{"compound": "K2TlNiF6", "space_group": "R-3", "method": "r²SCAN+U", "electron effective mass [electron masses]": 1.30}
{"compound": "monoclinic C₁₂H₁₂CdN₁₀O₂", "space_group": "P2₁/c", "method": "r²SCAN+rVV10", "electron effective mass [electron masses]": 5.70}
{"compound": "C13H12BrCl2NO5", "space_group": "P-1", "method": "r²SCAN+rVV10", "electron effective mass [electron masses]": 17.00}
{"compound": "monoclinic AlCsP₂S₇", "space_group": "C2", "method": "r²SCAN+rVV10", "electron effective mass [electron masses]": 1.40}
{"compound": "orthorhombic Hf₃N₂O₃", "space_group": "Cmc2₁", "method": "r²SCAN", "electron effective mass [electron masses]": 1.60}
{"compound": "GaAlN2", "space_group": "P3m1", "method": "r²SCAN", "electron effective mass [electron masses]": 0.25}
{"compound": "cubic Dy₂O₇Sn₂", "space_group": "Fd3̄m", "method": "r²SCAN", "electron effective mass [electron masses]": 0.36}
{"compound": "CaLa2Se4", "space_group": "I-42d", "method": "r²SCAN+rVV10", "electron effective mass [electron masses]": 0.74}